Compound & Symmetry & System & Theory & Remark & ω_max(Γ) [cm-1] \\
\hline
lithium silver gallium sulfide LiAgGa2S4 & I-42m, #121 & (001) in-plane biaxial strain of +1.2% & DFT-PBEsol & without LO-TO splitting & 403 \\
AlTa2C MAX phase & - & (10-10) in-plane biaxial strain of -2.4% & PET-OMAD-S (machine-learned potential) & without LO-TO splitting & 710 \\
thallium tantalum fluoride TlTaF6 & Fm-3m, #225 & - & DFT-r2SCAN & without LO-TO splitting & 691 \\
LuBaO6I & P312, #149 & - & DFT-PBEsol & without LO-TO splitting & 668 \\
epsilon-tricobalt nitride & - & - & PET-OMat-S (machine-learned potential) & without LO-TO splitting & 549 \\
CsLaO2 & R-3m & - & DFT-r2SCAN & without LO-TO splitting & 415 \\
CdMgSeS & Pmm2, #25 & (001) in-plane biaxial strain of -1.5% & PET-OMAD-S (machine-learned potential) & without LO-TO splitting & 271 \\
La2TeSeH2 & P-6m2, #187 & - & PET-OMat-S (machine-learned potential) & without LO-TO splitting & 937 \\
MgAgAsO4 & Cmcm & - & DFT-PBEsol & without LO-TO splitting & 850 \\
copper zinc aluminum telluride CuZn2AlTe4 & I-42m, #121 & - & DFT-r2SCAN & without LO-TO splitting & 304 \\
WMoRh2 & Cmmm & - & DFT-PBEsol & without LO-TO splitting & 240 \\
InScSb2Te6 & R3m, #160 & - & r2SCAN+rVV10 & without LO-TO splitting & 234 \\